Q: What does r²SCAN give for a Fe$_{i}$ center in monoclinic Ga$_2$O$_3$?
A: The shortest Fe–O separation, defect charge +5 is 1.84 Å, the shortest Fe–O separation, defect charge +4 is 1.87 Å, the shortest Fe–O separation, defect charge +3 is 1.86 Å, the shortest Fe–O separation, defect charge +2 is 1.77 Å and the shortest Fe–O separation, defect charge +1 is 1.81 Å.

Q: What does r²SCAN give for interstitial Fe in wurtzite ZnO [P63mc]?
A: The shortest Fe–O separation, defect charge +3 is 1.84 Å, the shortest Fe–O separation, defect charge +2 is 1.86 Å and the shortest Fe–O separation, defect charge +1 is 1.81 Å.

Q: What does r²SCAN give for a Fe$_{Zr}$ center in ordered Hf$_{0.5}$Zr$_{0.5}$O$_2$ [Cmmm] (remark: this charge state isn't settled)?
A: The shortest Fe–O separation, defect charge -2 is 2.10 Å and the Fe displacement from the ideal lattice site, charge state -2 is 0.00 Å.

Q: What does DD-RSH-CAM give for a Fe$_{Ge}$ center in α-quartz GeO$_2$ [P3$_1$21]?
A: The shortest Fe–O separation, defect charge +2 is 1.73 Å, the Fe displacement from the ideal lattice site, charge state +2 is 0.05 Å, the shortest Fe–O separation, defect charge +1 is 1.76 Å, the Fe displacement from the ideal lattice site, charge state +1 is 0.30 Å, the shortest Fe–O separation, defect charge 0 is 1.80 Å and the Fe displacement from the ideal lattice site, charge state 0 is 0.11 Å.

Task: estimate the r²SCAN result for interstitial Fe in bixbyite In2O3 [Ia-3].
Answer: shortest Fe–O separation, defect charge +4 1.87 Å, shortest Fe–O separation, defect charge +3 1.93 Å and shortest Fe–O separation, defect charge +2 1.95 Å

Task: estimate the HSE06 result for a Fe$_{Cu}$ center in cuprite (Cu$_2$O).
Answer: shortest Fe–O separation, defect charge +1 1.85 Å, Fe displacement from the ideal lattice site, charge state +1 0.00 Å, shortest Fe–O separation, defect charge 0 1.85 Å and Fe displacement from the ideal lattice site, charge state 0 0.00 Å

Q: What does r²SCAN give for a Fe$_{i}$ center in rutile SnO$_2$ [P4$_2$/mnm]?
A: The shortest Fe–O separation, defect charge +2 is 1.91 Å.

Q: What does HSE06 give for a Fe$_{i}$ center in romarchite (SnO) (remark: this charge state isn't settled)?
A: The shortest Fe–O separation, defect charge +1 is 2.06 Å.